Computed values

r2SCAN predicts that AlRu2Sc2 (Immm) ((001) plane strained biaxially by +0.8%) (remark: without LO-TO splitting) has a highest phonon wavenumber at q = 0 (without LO–TO splitting) of 354 cm^-1.

PET-MAD-S 1.6 (machine-learned potential) gives ordered Ge0.75Sn0.25 (P-6m2) (remark: metallic, and in good metals electrons carry most of the heat; the lattice part leaves out scattering by electrons, so may be too high) an isotropic average of the lattice thermal conductivity tensor at 300 K of 16.82 W/m·K, a lattice thermal conductivity perpendicular to the c axis at 300 K of 19.41 W/m·K, a κL,c(300 K) of 11.66 W/m·K and an isotropic average of the lattice thermal conductivity tensor at 300 K in the absence of isotopic disorder of 18.14 W/m·K.

HSE03 gives Ru6NbTa3La2 (I4mm) a D(E) averaged from about 0.4 eV below to about 0.4 eV above EF of 0.468 states/eV per atom.

r2SCAN gives Ca8AgAu3 (P422) a mass per unit volume of 4.728 g/cm^3, a mean NN distance of 3.142 angstrom, a lattice parameter along the a axis of 7.314 angstrom, a lattice constant c of 6.692 angstrom and a ⟨dNN⟩ (Au site, 10-fold coordination) of 3.191 angstrom.

LDA gives Au2AsPSe8 (C2) a volume of 24 Å^3/atom.

LDA predicts that ordered HfSe1.5Te0.5 (P3m1) has a D(E) averaged from about 0.2 eV below to about 0.2 eV above EF of 0.200 states/eV per atom.

PBEsol gives ZrGe2N4 (R3m) a frequency of the lowest Γ-point optical mode (negative values denote imaginary frequencies) of 88.39 cm^-1.

PBEsol predicts that ordered SnS0.4Te0.6 (Cm) has a heat of formation of -0.3 eV/atom.

HSE06 predicts that PtCsRbC2 (P3m1) has a theoretical lowest direct band-gap energy E_dir of 1.950 eV.

HSE06+D3(BJ) gives TiZrHfS6 (Cm) (uniaxially strained by +2.4% along [010], zero transverse strain) a theoretical band gap of 1.4 eV.

r2SCAN gives Hg2Mg3SSe4 (R3m) a hole effective mass mh* harmonically averaged over directions of 0.225 m_0.

vdW-DF gives ZnCd4SeTe4 (I-4m2) a frequency of the lowest Γ-point optical mode (negative values denote imaginary frequencies) of 22.18 cm^-1.

GW (G0W0@r2SCAN) gives ordered AlP0.6As0.4 (Imm2) a theoretical lowest direct band-gap energy E_dir of 2.151 eV.

revM11 gives Sn3In3Sr2BaH3 (R3) a theoretical lowest direct band-gap energy E_dir of 4.773 eV.

PET-OMAD-S (machine-learned potential) predicts that LiInSnTe3Se (P1) has a frequency of the lowest Γ-point optical mode (negative values denote imaginary frequencies) of 40.81 cm^-1.

mBEEF gives MoVC2 (R3m) (lattice fixed to that of TiMoC2) a D(E) averaged from about 0.2 eV below to about 0.2 eV above EF of 0.528 states/eV per atom and a mean Fermi velocity ⟨vF⟩ of 3.501 10⁵ m/s.